ordered LiMg0.5Cd1.5ScTe4 in C2; PET-OMat-S (machine-learned potential); transverse elastic wave velocity in the polycrystal: 1.258 km/s; θD from the mean sound velocity: 129.4 K